First-principles data

With r2SCAN+U, we obtain for orthorhombic SrCa2CrF8 (Pmmm) an energy above the hull (EAH) of 79 meV atom⁻¹ and a crystal density of 3.76 g/cm³.
Calculations on monoclinic NbV6Mo3 (P21/m) with r2SCAN yield an E_form of -0.07 eV/atom.
Calculations on orthorhombic SrNbO3 (Pnma) with r2SCAN yield a strontium 4d density of states at the Fermi energy per eV per strontium atom of 0.046, a niobium 4d density of states at the Fermi energy per eV per niobium atom of 1.05 and an oxygen 2p density of states at the Fermi energy per eV per oxygen atom of 0.058.
Calculations on tetragonal Ta3V2Ru (P4/mmm) with r2SCAN yield a L* value of 79, a CIELAB a* of 2, a b* coordinate in CIELAB colour space of 3 and a C*_ab of 4.